{"compound": "a stack of MoSe2, WSe2 and WSe2 (bottom to top) in AbA CaC BcB stacking", "system": "sites lettered from the bottom, anions in capitals, strained to a common lattice", "method": "rev-vdW-DF2 with spin-orbit coupling", "remark": "not checked against measurements", "layer-projected weight of the conduction band minimum (CBM) on layer 2 from the bottom [%]": 42, "layer-projected weight of the conduction band minimum (CBM) on layer 3 from the bottom [%]": 27}
{"compound": "trilayer MoS2–WS2–WS2 stacked AbA–CaC–AcA from the bottom up", "system": "bottom-up stacking notation, uppercase anions, strained into a commensurate 1×1 cell", "method": "r²SCAN+rVV10", "remark": "not checked against measurements", "layer-projected weight of the conduction band minimum (CBM) on layer 2 from the bottom [%]": 0.00, "layer-projected weight of the conduction band minimum (CBM) on layer 3 from the bottom [%]": 0.00}